First-principles data

Task: estimate the rev-vdW-DF2 result for the adsorbate reaction H2* + Cl* ⟶ HCl* + H* on the (111) surface of nickel (remark: not checked against measurements).
Answer: reaction energy (each species adsorbed separately) 0.87 eV

Q: What does r²SCAN+rVV10//rev-vdW-DF2 give for the reaction AlH(dmap)* → Al(dmap)* + H* on Cu(111) (dmap: 1-dimethylamino-2-propoxide) (remark: this method puts whole depositions too far uphill)?
A: The reaction energy (each species adsorbed separately) is -0.15 eV.

Q: What does RPBE//rev-vdW-DF2 give for the decomposition PtI2* → PtI* + I* over Si-terminated PtSi(011), indexed with b < a < c (remark: this method puts whole depositions too far uphill)?
A: The reaction energy (each species adsorbed separately) is -0.48 eV.

Q: What does optB88-vdW//rev-vdW-DF2 give for the dissociation of adsorbed Mo(CH2CHCH2) into adsorbed Mo(CH2CCH2) and H on Mo(321) (remark: this method puts whole depositions too far uphill)?
A: The reaction energy (each species adsorbed separately) is -0.12 eV.

Q: What does r²SCAN+rVV10//rev-vdW-DF2 give for the reaction Ru(C2H5)Cp(CO)2* → Ru(cyclo[CCHCHCHCH])(C2H5)(CO)2* + H* on Ru(0001) (remark: this method puts whole depositions too far uphill; a ligand is bound by another atom than usual)?
A: The reaction energy (each species adsorbed separately) is -1.75 eV.

Q: What does rev-vdW-DF2 give for the reaction (MeCp)* + O* → cyclo[C(CH2)CHCHCHCH]* + OH* on Ir(211) (remark: not checked against measurements)?
A: The reaction energy (each species adsorbed separately) is -0.21 eV.

Task: estimate the rev-vdW-DF2//r²SCAN+rVV10 result for the reaction Cl* + H* → HCl(g) (recombinative desorption) at the two atoms of one dimer (Ge-Cl and Ge-H) on otherwise H-covered Ge(001)-2×1 under −1.5% in-plane strain (2.48 nm² simulation cell) (remark: not checked against measurements).
Answer: reaction energy (to the separated products) 1.70 eV, reaction energy (to the adsorbed products, before desorption) 1.45 eV and desorption energy of the gaseous product 0.25 eV

Task: estimate the rev-vdW-DF2//r²SCAN+rVV10 result for the reaction O-H* + Hf(MeCp)2Me(OMe) → O-Hf(MeCp)2Me* + MeOH (Hf(MeCp)2Me(OMe) = methoxo(methyl)bis(methylcyclopentadienyl)hafnium) at a full inhibitor layer of acetylacetone (enol) (bound by Hacac + OH* → C5H7O2* + H2O; 3.3 per nm²) on amorphous HfO2 film surface with an areal OH density of 6.7/nm² (1.19 nm² periodic slab model) (remark: not checked against measurements; a spectator ligand has slipped on or left its metal; a surface atom is drawn up, over an unknown barrier; one patch of a glass that a learned potential made).
Answer: reaction energy (from the separated reactants to the adsorbed products) 1.98 eV and reaction energy (from the separated reactants to the separated products) 2.89 eV

Task: estimate the r²SCAN+rVV10//rev-vdW-DF2 result for CF3CO(a) → CF3(a) + CO(a) on nitrogen-precovered rhodium (111) at 4.0 N nm⁻² (periodic surface cell of 1.01 square nanometres) (remark: not checked against measurements; the slab's lower magnetic state isn't used).
Answer: reaction energy (each species adsorbed separately) -0.88 eV

Q: What does r²SCAN+rVV10 give for the reaction Mo(CO)6 → Mo(CO)5* + CO at a full inhibitor layer of butyltrihydroxysilane (bound by Si(nBu)(OH)3 + H* → SiC4H11O2* + H2O; 2.8 per nm²), less one molecule per cell, on amorphous SiO2 film surface with an areal OH density of 4.1/nm² (1.45 nm² periodic slab model) (remark: not checked against measurements; one patch of a glass that a learned potential made; the separated products may be too high; the slab has a lower form)?
A: The reaction energy (from the separated reactants to the separated products) is 0.50 eV.

Q: What does rev-vdW-DF2 give for the reaction Al(N(CH3)2)(acac)* → Al(acac)* + N(CH3)2* on Al-terminated θ-CuAl2(001) (acac: acetylacetonate) (remark: this method puts whole depositions too far uphill; the surface itself rearranges)?
A: The reaction energy (each species adsorbed separately) is 0.68 eV.

Task: estimate the rev-vdW-DF2 result for the reaction CH3OH* → CH3O* + H* on Co(0001) (remark: not checked against measurements).
Answer: reaction energy (each species adsorbed separately) -0.81 eV

Task: estimate the rev-vdW-DF2//r²SCAN+rVV10 result for the etch step (*Si)2SiF2 + F2(g) → (*Si)SiF3 + *SiF (F2 breaking the Si-Si back bond; once the site has reacted with 1 F2) on Si(111), with one F on each top Si atom (1.15 nm² cell) (remark: not checked against measurements; an adsorbed atom ends beneath the surface; an adsorbed atom starts beneath the surface).
Answer: reaction energy (from the separated reactants to the product, at the best site found) -7.11 eV

Task: estimate the RPBE//rev-vdW-DF2 result for the reaction cyclo[CH2CH2CH2CHCH]* → cyclo[CH2CH2CHCHCH]* + H* on Si-terminated TaSi2(10-12) (remark: not checked against measurements).
Answer: reaction energy (each species adsorbed separately) 0.18 eV

Q: What does rev-vdW-DF2 give for the reaction Ti(CH3C(CH2)CH3)F3* → TiF3* + CH3C(CH2)CH3* on Al-terminated γ-TiAl(110) (remark: this method puts whole depositions too far uphill)?
A: The reaction energy (each species adsorbed separately) is 0.30 eV.

Task: estimate the RPBE//rev-vdW-DF2 result for splitting of BHOH* into co-products BH* and OH* on the (110) face of tungsten (remark: not checked against measurements).
Answer: reaction energy (each species adsorbed separately) 0.14 eV

Q: What does optB88-vdW//rev-vdW-DF2 give for the elementary step MoCl4(ads) + H(ads) → MoCl3(ads) + HCl(ads) on tetragonal MoSi2(112) with Si termination (remark: this method puts whole depositions too far uphill)?
A: The reaction energy (each species adsorbed separately) is -0.19 eV.

Q: What does r²SCAN+rVV10//rev-vdW-DF2 give for the reaction Ir(cyclo[CCH2CH2CHCHCH2CH2CH])* → Ir* + cyclo[CCH2CH2CHCHCH2CH2CH]* on Si-terminated IrSi(011) (axes b < a < c) (remark: this method puts whole depositions too far uphill)?
A: The reaction energy (each species adsorbed separately) is 1.66 eV.

Q: What does optB88-vdW//rev-vdW-DF2 give for the elementary step C2H2* → CHC* + H* at the Ni/Si-terminated (111) surface of NiSi (remark: not checked against measurements)?
A: The reaction energy (each species adsorbed separately) is 0.70 eV.

Q: What does r²SCAN on r²SCAN+rVV10 geometries give for the reaction Si-CH3 + H2S → Si-SH + CH4 of one molecule with one Si-CH3 bond in hydrogenated amorphous silicon carbonitride (SiCN:H) with 39% H (modelled as Si36N22C28H54) (lowest found in a search over such bonds) (remark: the same calculation in r2SCAN+rVV10 missed its lab check on reaction energies; the glass is a bond-switching model)?
A: The reaction energy (from the free gas and the empty glass, with the by-product removed to the gas, negative if favourable) is -1.00 eV.

Task: estimate the optB88-vdW//rev-vdW-DF2 result for decomposition of surface-bound SiCl2 to SiCl* and Cl* on Ru/Si-terminated CsCl-type RuSi (110) (remark: not checked against measurements).
Answer: reaction energy (each species adsorbed separately) 0.49 eV

Task: estimate the r²SCAN+rVV10//rev-vdW-DF2 result for the reaction Ti(CH3CH(CH3)O)2* + H* → Ti(CH3CH(CH3)O)* + CH3CH(CH3)OH* on Al-terminated Al3Ti(110) (remark: this method puts whole depositions too far uphill; may include the slab's own magnetism).
Answer: reaction energy (each species adsorbed separately) 1.60 eV

Q: What does rev-vdW-DF2 give for cleavage of oxygen from surface-bound CH3O, with CH3 and O both staying adsorbed, on RuAl(100) terminated by aluminum (remark: not checked against measurements)?
A: The reaction energy (each species adsorbed separately) is -0.66 eV.

Task: estimate the rev-vdW-DF2//r²SCAN+rVV10 result for the reaction N-H* + SiMe3(NMe2) → N-SiMe3* + HNMe2 (SiMe3(NMe2) = (dimethylamino)trimethylsilane) on a-Si3N4 with 4.3 F/nm² and 4.3 NH/nm² (1.16 nm² periodic slab model) (remark: not checked against measurements; its edge-sharing tetrahedra may be unusually reactive; one patch of a glass that a learned potential made; the slab has a lower form).
Answer: reaction energy (from the separated reactants to the adsorbed products) -0.86 eV, reaction energy (from the separated reactants to the separated products) -0.46 eV and desorption energy of the gaseous product 0.39 eV